DFT results

Within RPBE against the same mixture, KNiBr3 (space group P63/mmc) (compare: mixture) is found to have a RPBE formation energy with respect to the mixture of competing phases of 30 meV atom⁻¹. Within RPBE against the same mixture, I-copper tungsten sulfide (compare: mixture) is found to have a RPBE formation energy with respect to the mixture of competing phases of -70 meV atom⁻¹. Within RPBE against the same mixture, AuPt<sub>3</sub>Pr<sub>5</sub> (space group P6<sub>3</sub>/mcm) (compare: mixture) is found to have a RPBE formation energy with respect to the mixture of competing phases of 128 meV atom⁻¹. HgTlF<sub>3</sub> (space group Pm-3m) (compare: mixture) was studied in RPBE against the same mixture, where its RPBE formation energy with respect to the mixture of competing phases equals 17 meV atom⁻¹.